DFT results

With HSE, we obtain for Sr2Ca2Sb2S (I4/mmm) (+2.25% [001]/[110] shear strain) a calculated band gap E_g of 1.4 eV.

Calculations on Rb2Sb2TeSe3 (P1) with r²SCAN yield a volume of 39 Å³ per atom.

With GGA-PBEsol, we obtain for Mn6Fe3Co2Ni (Cm) (+0.5% biaxial strain in the (001) plane) a volume of 10 Å³ per atom.

Calculations on Rh2Al3 (P-3m1) with WC yield a N(E) within ~0.2 eV of E_F of 0.568 states/eV per atom.

Calculations on hydrogen chloride (I4mm) (at a pressure of 1.5 GPa) with HSE (remark: doubtful: it includes the strain energy of another functional's geometry) yield a relative enthalpy ΔH vs. the Pnma polymorph of 28.68 meV per atom.

With DFT-LDA, we obtain for the Fe-Co-Ni compound Fe3Co4Ni5 (Pmm2) a N(E) within ~0.4 eV of E_F of 1.085 states/eV per atom, a spin polarization near the Fermi level of -22.06 % and a largest local spin magnetic moment μ_spin of 2.599 Bohr magnetons.

With MACE-MPA-0 (machine-learned potential), we obtain for RbNa2AgO2 (rubidium sodium silver oxide) (I4/mmm) (remark: without LO-TO splitting) a highest phonon wavenumber at q = 0 (without LO–TO splitting) of 497 cm-1.

With PET-OMAD-S+D3(BJ) (machine-learned potential), we obtain for indium oxide bromide (Pmmn) (at the lattice parameters of TlOBr) a bulk modulus of 23 GPa.